According to r2SCAN+rVV10, WS8Cl6 (P-1) has a gap slope with pressure of -45.2 meV/GPa, a calculated gap slope with log volume of 0.53 eV, a calculated least direct gap slope with log volume of 0.51 eV and a hydrostatic bulk modulus of 11.7 GPa.
At the r2SCAN+rVV10 level, Cs3Rb2TlBr6 (C2/m) shows a gap slope with pressure of -36.9 meV/GPa, a calculated gap slope with log volume of 0.58 eV, a calculated least direct gap slope with log volume of 0.40 eV and a hydrostatic bulk modulus of 15.6 GPa.
At the r2SCAN+rVV10 level, CdInAsS (R3m) shows a gap slope with pressure of 54.1 meV/GPa, a calculated gap slope with log volume of -3.29 eV, a calculated least direct gap slope with log volume of -3.29 eV and a hydrostatic bulk modulus of 60.8 GPa.
At the r²SCAN level, Ag3CuSe2 (I4_132) shows a gap slope with pressure of -2.3 meV/GPa, a calculated gap slope with log volume of 0.11 eV, a calculated least direct gap slope with log volume of 0.11 eV and a hydrostatic bulk modulus of 49.3 GPa.
According to r2SCAN+rVV10, C12H12NaO12Y (C2221) has a gap slope with pressure of -106 meV/GPa, a calculated gap slope with log volume of 3.84 eV, a calculated least direct gap slope with log volume of 3.84 eV and a hydrostatic bulk modulus of 36.4 GPa.
According to r²SCAN, NaNdS2 (R-3m) (remark: 4f levels left out) has a gap slope with pressure of -64.1 meV/GPa, a calculated gap slope with log volume of 2.76 eV, a calculated least direct gap slope with log volume of 2.07 eV and a hydrostatic bulk modulus of 43.1 GPa.
At the r2SCAN+U level, ZnMn2GaO6 (P1) shows a gap slope with pressure of -11.6 meV/GPa, a calculated gap slope with log volume of 2.28 eV, a calculated least direct gap slope with log volume of 1.99 eV, a log moment slope with log volume of 0.38 and a hydrostatic bulk modulus of 196 GPa.
At the r²SCAN level, CaTi4O9 (P4/n) shows a gap slope with pressure of -88.3 meV/GPa, a calculated gap slope with log volume of 2.83 eV and a hydrostatic bulk modulus of 32.0 GPa.
According to r²SCAN, InCr5Se8 (C2/m) has a gap slope with pressure of -61.5 meV/GPa, a calculated gap slope with log volume of 3.10 eV, a calculated least direct gap slope with log volume of 0.98 eV, a log moment slope with log volume of 0.38 and a hydrostatic bulk modulus of 50.5 GPa.
At the r²SCAN level, SrMg3(P2O7)2 (P2_1/c) shows a gap slope with pressure of 47.4 meV/GPa, a calculated gap slope with log volume of -4.39 eV, a calculated least direct gap slope with log volume of -4.39 eV and a hydrostatic bulk modulus of 92.7 GPa.
According to r²SCAN, CsHSi2O5 (Pnma) has a gap slope with pressure of 117 meV/GPa, a calculated gap slope with log volume of -3.43 eV, a calculated least direct gap slope with log volume of -3.61 eV and a hydrostatic bulk modulus of 29.2 GPa.
According to r2SCAN+rVV10, rock-salt BaSe (Fm-3m) has a gap slope with pressure of -38.3 meV/GPa, a calculated gap slope with log volume of 1.56 eV, a calculated least direct gap slope with log volume of 2.01 eV and a hydrostatic bulk modulus of 40.7 GPa. In the lab, it shows a bulk modulus of 36 GPa (NaCl type, mean cation polyhedral modulus, equals crystal's by symmetry).